amorphous SiO2 with 4.1 OH per nm², bis(ethylcyclopentadienyl)ruthenium adsorbed on a full inhibitor layer of (dimethylamino)dimethyl(octyl)silane (bound by SiMe2(nOct)(NMe2) + H* → SiC10H23* + C2H7N; 2.8 per nm²), 1.45 nm² cell, gas at 10 Pa / transition-state theory on HSE06-D3(BJ)//r2SCAN+rVV10 (remark: not checked against measurements; one patch of a glass that a learned potential made; the slab has a lower form; with estimated vibrations) / log10 of the equilibrium fractional coverage by the intact molecule, ignoring reactions (250 °C): -4.8
amorphous HfO2 with 6.7×10¹⁴ OH/cm², reaction Hf(NMe2)4 → HfC8H24N4(H)* (in which the surface's O-H bond parts, with what it took from the surface in brackets; Hf(NMe2)4 = tetrakis(dimethylamido)hafnium) at a full inhibitor layer of phenylphosphonic acid (bound by PhPO3H2 + OH* → PC6H5O3* + H* + H2O; 3.3 per nm²), 1.19 nm² cell, gas at 10 Pa / transition-state theory on optB88-vdW//r2SCAN+rVV10 (remark: not checked against measurements; one patch of a glass that a learned potential made; the product can fall back, so it assumes a further step that takes 1 s; with estimated vibrations) / log10 of the net rate per site in s⁻¹, ignoring competing reactions (150 °C): -13.2 / log10 of the net rate per site in s⁻¹, ignoring competing reactions (250 °C): -14.6 / log10 of the net rate per site in s⁻¹, ignoring competing reactions (350 °C): -15.6
bare Ru(0001), RuO4 adsorbed on a full inhibitor layer of (dimethylamino)dimethyl(octyl)silane (bound by SiMe2(nOct)(NMe2) → SiC12H28N* + ½ H2; 1.9 per nm²), less one molecule per cell,, 1.57 nm² cell, gas at 10 Pa / transition-state theory on rev-vdW-DF2//r2SCAN+rVV10 (remark: not checked against measurements; the reference layer relaxed to a lower form; with estimated vibrations) / log10 of the equilibrium fractional coverage by the intact molecule, ignoring reactions (250 °C): 0.0
TiN(111), with a full layer of O in the places of the next N, and H on one O in three, carrying the product of O-H* + Mo(NMe2)4 → O-Mo(NMe2)3* + HNMe2, reaction Mo(NMe2)3* + H2 → MoH(NMe2)2* + HNMe2, 0.93 nm² cell / optB88-vdW//r2SCAN+rVV10 (remark: not checked against measurements; the gaseous product is hardly bound there; the precursor's own reaction is doubtful) / reaction energy (from the separated reactants to the adsorbed products): 0.82 eV
pristine W(110), reaction C4H11Si* → C4H9* + H2Si* at a full inhibitor layer of butylsilane (bound by SiH3(nBu) → SiC4H11* + ½ H2; 4.7 per nm²), 1.48 nm² cell / transition-state theory on rev-vdW-DF2//r2SCAN+rVV10 (remark: r2SCAN+rVV10 missed its lab check on layers' densities and losses; a higher saddle may lie on the way; the product can fall back, so it assumes a further step that takes 1 s; the products may lie far above their lowest places; with estimated vibrations) / log10 of the net rate per site in s⁻¹, ignoring competing reactions (150 °C): -18.7 / log10 of the net rate per site in s⁻¹, ignoring competing reactions (250 °C): -15.2 / log10 of the net rate per site in s⁻¹, ignoring competing reactions (350 °C): -12.7 / log10 of the net rate per site in s⁻¹, ignoring competing reactions (450 °C): -11.0
pristine Cu(111), reaction C8H18O3P* → C8H17* + HO3P* at a full inhibitor layer of octylphosphonic acid (bound by OctPO3H2 → PC8H18O3* + ½ H2; 5.4 per nm²), 1.48 nm² cell / r2SCAN+rVV10 (remark: a surface atom is also pulled from its site; an unconfirmed saddle; other bonds change too) / P-C distance at the transition state (a bond that the reaction breaks): 2.55 Å / lower bound on the transition state's imaginary frequency: 68 cm-1
non-crystalline Si3N4 with 4.3 surface NH2 and 4.3 surface NH per square nanometer, reaction N-H* + Ru(EtCp)2 → N-Ru(EtCp)* + EtCpH (Ru(EtCp)2 = bis(ethylcyclopentadienyl)ruthenium) at a full inhibitor layer of octylphosphonic acid (bound by OctPO3H2 + NH2* → PC8H18O3* + NH3; 4.3 per nm²), less one molecule per cell,, 1.16 nm² cell, gas at 10 Pa / transition-state theory on r2SCAN+rVV10 (remark: not checked against measurements; from a constrained structure, not a true saddle; its edge-sharing tetrahedra may be unusually reactive; one patch of a glass that a learned potential made; the final products' energy is unknown; the reference layer relaxed to a lower form; the slab has a lower form; with estimated vibrations) / log10 of the net rate per site in s⁻¹, ignoring competing reactions (150 °C): -75.1 / log10 of the net rate per site in s⁻¹, ignoring competing reactions (250 °C): -61.0 / log10 of the net rate per site in s⁻¹, ignoring competing reactions (350 °C): -51.4
pristine Co(0001), dicarbonyl(cyclopentadienyl)cobalt adsorbed on a full inhibitor layer of (dimethylamino)trimethylsilane (bound by SiMe3(NMe2) → SiC5H14N* + ½ H2; 2.0 per nm²), 1.47 nm² cell / transition-state theory on optB88-vdW//r2SCAN+rVV10 (remark: not checked against measurements; with estimated vibrations) / Arrhenius activation energy of molecular desorption (250 °C): 1.64 eV / log10 of the rate constant of molecular desorption in s⁻¹ (150 °C): -1.0 / log10 of the rate constant of molecular desorption in s⁻¹ (250 °C): 2.8 / log10 of the rate constant of molecular desorption in s⁻¹ (350 °C): 5.3